Formula  Symmetry  Case  Functional  Remark  Result
TiMo$_{2}$  P$\bar{3}$m1  (21$\bar{3}$0) surface  DFT-r2SCAN  -  specific surface energy 2.80 J/m^2
SrCu2Sn2Te4  Cm  -  r²SCAN+rVV10  without LO-TO splitting  highest Γ-point phonon frequency 181 cm-1
Mo$_{7}$N$_{6}$  R$\bar{3}$m  -  DFT-r2SCAN  -  mass per unit volume 9.23 g/cc; ΔE vs. competing phases 35 meV per atom; atomisation energy per atom 5.71 eV per atom; electronic density of states at the Fermi level N(E$_{F}$) 0.46 per eV per atom
TbCoGeH$_{2}$  P6$_{3}$/mmc  -  DFT-PBEsol  -  elastic shear modulus 58 GPa; tensile modulus 149 GPa
LiAg$_{3}$Sc$_{4}$S$_{8}$  R$\bar{3}$m  -  r²SCAN+rVV10  -  theoretical energy gap 1.38 eV
La$_{4}$Rh$_{6}$O$_{19}$  I23  -  DFT-r2SCAN  -  elastic shear modulus 64 GPa; tensile modulus 165 GPa
Co$_{2}$AlGe$_{2}$  P2/m  -  r²SCAN+rVV10  -  mass per unit volume 7.38 g/cc; ΔE vs. competing phases 57 meV per atom; atomisation energy per atom 4.58 eV per atom; electronic density of states at the Fermi level N(E$_{F}$) 0.29 per eV per atom
CaPt$_{4}$Sn$_{12}$  Im$\bar{3}$  (301) surface  DFT-r2SCAN  -  specific surface energy 0.80 J/m^2
rutile rhodium dioxide  -  -  DFT-r2SCAN  -  ratio of the second-largest to the largest principal plasma energy 1; solar absorptivity of a planar surface 64 %; T$_{vis}$ (daylight, 20 nm thick film) 37 %
trifluoramine oxide  Cc  -  r²SCAN+rVV10  -  formation energy -0.61 eV per atom
YB  R$\bar{3}$m  -  r²SCAN+rVV10  -  formation energy -0.44 eV per atom
SrPd2Al2  I4/mmm  (100) surface  DFT-r2SCAN  -  specific surface energy 1.04 J/m^2